Calculated properties

compound; system; method; remark; quadrupole coupling C_Q of ²H [MHz]; field-gradient asymmetry η
non-crystalline InGaZnO4; "H atom (of a hydroxyl; nearest O at 0.965 and 2.89 Å; its O has Ga at 1.96 Å (which has 5 O), Zn at 2.15 Å (5 O), In at 2.63 Å (4 O)) at interstitial H (charge -1; as a hydroxyl; nearest metals Ga at 2.5 Å, Zn at 2.7 Å, In at 3.0 Å, In at 3.2 Å and Zn at 3.6 Å)"; HSE06 on r2SCAN geometries; "such values missed their lab check, which had only other elements; a learned potential made the glass; metals trap two of the electrons, and in HSE06 such forms are almost never as stable as charge +1; includes a lasting rearrangement of the glass"; 0.308; 0.03